Computed values

Calculations on K2TcF6 (space group P-3m1) with DFT (r2SCAN) yield an energy separation to the next valence band of the same spin of 0.01 eV.
Calculations on NiSO3·6H2O (space group R3) with r²SCAN+U+rVV10 yield a S quadrupolar coupling magnitude of 35.8 MHz and a max. NQR freq. (S) of 17.9 MHz.